* Na2Cr2O7·2H2O in #4: r²SCAN mean electron mass 43.00 electron masses
* Hg(HF)2(AsF6)2 in #2: r2SCAN+rVV10 mean electron mass 1.20 electron masses
* BaGa2GeSe6 in #1: r2SCAN+rVV10 mean electron mass 0.92 electron masses
* RbIn(CO3)2 in #148: r²SCAN mean electron mass 0.92 electron masses
* NiMoO4 in Cmcm: r2SCAN+U mean electron mass 7.60 electron masses
* BiIn2TaO8 in #65: r²SCAN mean electron mass 0.32 electron masses
* PtSO4 in #9: r2SCAN+rVV10 mean electron mass 1.40 electron masses
* LiCaMnH8 in I-4: r²SCAN mean electron mass 1.60 electron masses
* Rb3CoO4 in #44: r2SCAN+U mean electron mass 5.30 electron masses
* Cs2KScAs2 in #72: r2SCAN+rVV10 mean electron mass 0.53 electron masses
* La3BiO7 in #63: r²SCAN mean electron mass 0.89 electron masses
* Gd2Mo3O12 in #113: r²SCAN mean electron mass 2.30 electron masses
* AgPbInF6 in #102: r²SCAN mean electron mass 1.10 electron masses
* C11H16Cl3N3OV in P21: r2SCAN+rVV10 mean electron mass 44.00 electron masses
* Li2Ga3SbO8 in #166: r²SCAN mean electron mass 0.38 electron masses
* C19H13NO in P-1: r2SCAN+rVV10 mean electron mass 27.00 electron masses